Simulation summary

When Ba on Si's site in 3C-SiC in F-43m (charge +2, 4 unpaired electrons, no free-carrier scattering, 1e20 defects/cm³, 300 K, relaxation-time approximation) is calculated with PBEsol (partly with r2SCAN force constants) + T-matrix and Boltzmann transport (remark: the same calculation in r2SCAN missed its lab check on dopants that give free carriers; the defect's scattering is probably a little low; leaves out scattering by the defect's spin or reorientation; may not be converged in the phonon mesh), the frequency at which the cumulative κ_L reaches 50% of its total is 5.3 THz and the MFP at the 50% point of the phonon thermal conductivity accumulation function is 130 nm.

We ran HSE06 (partly with r2SCAN force constants) + T-matrix and Boltzmann transport on the point defect Be_Ge in Ge (charge -2, no free-carrier scattering, 1e20 defects/cm³, 300 K, relaxation-time approximation) (remark: the same calculation in r2SCAN missed its lab check on dopants that give free carriers; from a small supercell, whose images affect the defect strongly) and found that its frequency at which the cumulative κ_L reaches 50% of its total is 1.3 THz and its MFP at the 50% point of the phonon thermal conductivity accumulation function is 630 nm.